DFT results

Formula  Symmetry  System  Functional  Remark  Result  measured
ZrO2  No. 137  -2.25% uniaxial strain along [110]  HSE06@PBE  -  calculated electronic band gap 6.1 eV  unstrained ZrO2 (tetragonal, P42/nmc): band gap 5.8 eV
TaAs  No. 109  -1% biaxial strain in the (001) plane  DFT-PBE  -  calculated electronic band gap 0.0 eV  -
WTaSe4  No. 187  -1.5% uniaxial strain along [11-20]  PBE+D3(BJ)  -  avg. transverse strain εT 0.370 %  -
tausonite (TiSrO3)  -  +3% uniaxial strain along [001]  DFT-PBE  -  strain energy 7.989 meV/atom; uniaxial stress (+ tensile, − compressive) 6.921 GPa  -
ZnTi3  No. 25  +1.5% biaxial strain in the (001) plane  LDA (VWN)  -  calculated electronic band gap 0.0 eV  -
SnGe3SSe3  No. 6  -  rev-vdW-DF2  -  atomic volume 24 Å^3/atom  -
Mn2SeTe  No. 187  -  DFT-PBEsol  doubtful  near-Fermi-level density of states (DOS, window half-width ≈ 0.2 eV) 0.102 states/eV per atom  -
Hg3S2Se  No. 156  -  DFT (LDA)  doubtful  G_VRH 14.62 GPa; VRH Young's modulus 40.73 GPa; elastic stiffness constant C11 87.93 GPa; elastic stiffness constant C12 53.56 GPa; elastic stiffness constant C13 47.17 GPa; elastic stiffness constant C33 96.68 GPa  -
ScGaAl2O6  R3  +4.5% biaxial strain in the (0001) plane  DFT-PBE  without LO-TO splitting  highest optical phonon frequency at Γ 618 1/cm  -
2H-SiC  P63mc  -  DFT-PBE  -  lattice constant a 3.092 Å; c 5.074 Å; calculated density 3.170 g/cc; average nearest-neighbor distance 1.893 Å; minimum first-shell distance around Si 1.893 Å; maximum first-shell bond length around silicon 1.907 Å  a = 3.079, c = 5.053 Å (2H wurtzite, single crystal, X-ray diffraction), density 3.2 g/cm³ (2H wurtzite, single crystal, X-ray density, X-ray diffraction)
CoRh2NiAl4  I4mm  -  DFT-PBEsol  -  near-Fermi-level density of states (DOS, window half-width ≈ 0.2 eV) 0.446 states/eV per atom  -
Sn3TiS5Se3  No. 6  -  MACE-MPA-0+D3(BJ) (machine-learned potential)  without LO-TO splitting  highest optical phonon frequency at Γ 312 1/cm  -
ZnCoCs6Cl10  No. 121  -2.4% uniaxial strain along [110]  DFT-PBEsol  -  maximum site-projected spin moment 2.381 Bohr magnetons; strain energy 1.272 meV/atom; uniaxial stress (+ tensile, − compressive) -0.454 GPa  -
MgZn2Se3  P3m1  -  rSCAN  -  direction-averaged hole mass mh (harmonic mean) 0.350 mₑ  -
Hf2SrBaO6  No. 160  -  DFT-PBE  doubtful: it includes the strain energy of another functional's geometry  formation energy -3.3 eV per atom  -
ZnCdF4  No. 65  at 6 GPa  PBEsol+D3  -  atomic volume 13 Å^3/atom  -